| Compound | Space group | System | Theory | Valence band maximum below the vacuum level [eV] |
|---|---|---|---|---|
| ThPtSn | F-43m | (100) surface | r²SCAN | 3.7 |
| Ir1 La3 O6(100) slab | P21/c, No. 14 | - | r²SCAN | 3.1 |
| As2 Mg3 O8(110) slab | P21/c, No. 14 | - | r²SCAN | 7.5 |
| In1 N3 O2 P2(010) slab | Cm, No. 8 | - | r²SCAN | 5.7 |
| Bi1 Cl1 Hg1 O2(100) slab | P21/m, No. 11 | - | r2SCAN+rVV10 | 6.8 |
| Ge1 O3 Zn1(001) slab | C2/c, No. 15 | - | r²SCAN | 6.7 |
| Cs1 Cu1 S1 Se2 Th1(010) slab | Cmcm, No. 63 | - | r²SCAN | 2.8 |
| Sc2GeO5 | C2/c | (100) surface | r²SCAN | 6.8 |